[PBEsol on HSE06 geometries] hexagonal GaN, Ge-on-Ga substitution neighboring a Mn-on-Ga substitution (Ge_Ga–Mn_Ga), charge +1, spin 2, about C1 symmetry, nucleus: Ga with 4 N at 1.93 to 1.97 Å, 3.18 Å from the atom with the most spin (remark: the isotropic part lacks core polarization): Fermi contact term for ⁶⁹Ga = 21.8 MHz, ⁶⁹Ga anisotropic hyperfine parameter b (A∥ = a + 2b) = 1.47 MHz
[HSE] β-Ga₂O₃, Ca-on-Ga substitution neighboring a Ga interstitial (Ca_Ga–Gaᵢ), charge +1, spin 1/2, on the Ga site with 6 O at a mean 2.00 Å, about C1 symmetry, nucleus: Ga with 4 O at 1.86 to 1.93 Å and 1 Ga at 2.47 Å, part of the defect, 2.47 Å from the atom with the most spin (remark: this charge is never the stable one; the isotropic part lacks core polarization): Fermi contact term for ⁶⁹Ga = 1037 MHz, ⁶⁹Ga anisotropic hyperfine parameter b (A∥ = a + 2b) = 50.0 MHz